With DFT (r2SCAN), we obtain for defect complex of Ge_Zn and H near the interface of amorphous HfO2 on amorphous InGaZn4O7 (2.3 Å deep in a-InGaZn4O7, measured from interface 1) (remark: one site in one model; not checked against measurements) an E_bind of H (isolated-atom reference, positive = stable against loss of the atom), EF at the amorphous InGaZn4O7 VBM of 4.63 eV, an energy gain on capture of a free H atom (positive if bound), Fermi level at the centre of the a-InGaZn4O7 gap of 3.97 eV and an energy released on binding a free H atom, with the Fermi level at the conduction-band minimum of amorphous InGaZn4O7 of 3.31 eV. With scalar-relativistic PBE0, we obtain for an isolated pair of neutral Be and Te atoms (lowest electronic state found, head-on collision, by centre-of-mass energy) (remark: not checked against measurements) a classical turning point at 1000 eV of 0.3746 Å and a classical turning point at 3000 eV of 0.2333 Å. With LAK on r2SCAN geometries, we obtain for a Zn atom (bonded to 5 O; 3.31 Å from the defect) at an O vacancy holding one H (charge +1; as H on metal; the missing O was bonded to 2 Ga and 1 Zn; nearest metals Ga at 1.9 Å, Zn at 2.4 Å, Ga at 2.9 Å, Ga at 3.0 Å and In at 3.5 Å) in InGaZnO4 with an amorphous structure (remark: such values missed their lab check; a learned potential made the glass; the sign means little, as η is near 1) a ⁶⁷Zn quadrupole coupling constant (C_Q) of -10.0 MHz. With HSE06-D3(BJ)//r2SCAN+rVV10, we obtain for the reaction Si-H* + TiBr4 → Si-TiBr3* + HBr on Si(100)-(2×1) with H-Si-Si-H surface dimers (one H per dimer atom) (A = 1.18 nm² per cell) (remark: not checked against measurements) a ΔE_rxn (separated reactants → adsorbed products) of 0.47 eV, a ΔE, separated reactants → separated products of 0.74 eV and a product desorption energy of 0.27 eV. Calculations on polar orthorhombic (Pca21) Hf0.5Zr0.5O2 with La on 12.5% of the cation sites and compensating vacancies on 3.12% of the O sites (coherently strained (111) film, 0% biaxial, disorder represented by one Hf14Zr14La4O62 quasirandom cell, single ferroelectric domain, 1-axis long, 3-axis parallel to the fluorite-referenced polarization) with DFT (r2SCAN) (remark: not checked against measurements) yield an elastic stiffness C11 of 289 GPa, an elastic stiffness C22 of 347 GPa, an elastic stiffness C33 of 362 GPa, an elastic stiffness C23 of 131 GPa, an elastic stiffness C13 of 114 GPa and an elastic stiffness C12 of 114 GPa. With DFT (PBEsol), we obtain for tetragonal ZrO2:La,Ta (P42/nmc, 6.25% La and 6.25% Ta relative to all cations) (lattice-matched to the polar phase's (001) plane under -2% biaxial strain, own minimum-energy orientation, cation disorder from a single Zr28La2Ta2O64 SQS) (remark: not checked against measurements) a shortest axis of the pseudocubic unit cell of 4.984 Å, an intermediate-length cell edge in the pseudocubic setting of 5.171 Å and a longest pseudocubic lattice constant of 5.211 Å. Calculations on a defect pair of a substitutional carbon impurity at the oxygen site and a substitutional nitrogen impurity at the oxygen site in alpha-Al2O3 (charge 0, spin 1/2, about C1 symmetry, nucleus: Al with 5 O at 1.87 to 2.00 Å and 1 C at 2.04 Å, 2.04 Å from the atom with the most spin) with hybrid DFT (HSE06) (remark: the isotropic part lacks core polarization) yield a principal ²⁷Al hyperfine coupling of smallest magnitude of 34.6 MHz, an intermediate-magnitude principal value of the ²⁷Al hyperfine tensor of 35.5 MHz and a largest-magnitude principal value of the ²⁷Al hyperfine tensor of 53.7 MHz. Calculations on a substrate-free layer, 0.24 nm thick, parallel to the (111) plane of cubic Ag (No. 225) (1-atomic-layer slab, [10-1] transport direction, 300 K) with DFT (r2SCAN) (remark: not checked against measurements) yield a width-normalized ballistic conductance at ΔEF = -0.2 eV of 2.95 G₀/nm, a width-normalized ballistic conductance at ΔEF = -0.1 eV of 2.99 G₀/nm, a width-normalized ballistic conductance at ΔEF = +0.1 eV of 3.06 G₀/nm and a width-normalized ballistic conductance at ΔEF = +0.2 eV of 3.10 G₀/nm. Calculations on the dissociation of CH3 into CH2 and H in the gas phase with ωB97M-V//ωB97X-D3(BJ) (remark: not checked against measurements) yield a bond strength (BDE, 0 K) of 4.71 eV. Calculations on an O atom (bonded to 1 In and 2 Ga; 3.94 Å from the defect) at interstitial H (charge +1; as a hydroxyl; nearest metals Ga at 2.3 Å, In at 2.5 Å, Ga at 2.7 Å, Ga at 2.8 Å and In at 3.1 Å) in amorphous In-Ga oxide (In:Ga = 1:2) with LAK on r2SCAN geometries (remark: such values missed their lab check; a learned potential made the glass) yield a ¹⁷O QCC (C_Q) of 6.09 MHz. Calculations on a substitutional sodium impurity at the gallium site in α-GaN (charge 0, spin 1, about Cs symmetry, nucleus: N with 3 Ga at 1.87 to 1.88 Å and 1 Na at 2.18 Å, 3.64 Å from the atom with the most spin) with hybrid DFT (HSE06) yield a ¹⁴N principal hyperfine coupling constant (smallest in magnitude) of 0.25 MHz, a ¹⁴N principal hyperfine coupling constant (middle by magnitude) of 0.51 MHz, a largest-magnitude principal component of the nitrogen-14 hyperfine interaction of 4.72 MHz and a core-polarization contribution to the ¹⁴N isotropic hyperfine coupling constant of -1.53 MHz. Calculations on the reaction [C4H10N]* + MoCl5 → Cl* + [C4H10N]MoCl4* at a full inhibitor layer of butylamine (bound by BuNH2 → C4H10N* + ½ H2; 5.9 per nm²), less one molecule per cell, on Mo (110), bare (in-plane cell area 1.54 nm², pressure of the gas 10 Pa) with transition-state theory on optB88-vdW//r2SCAN+rVV10 (remark: not checked against measurements; from a constrained structure, not a true saddle; its electronic state is in doubt; the top may be a constrained point on the way into the layer; with estimated vibrations) yield a lg(k_rev/s⁻¹), T = 400 °C of -5.5.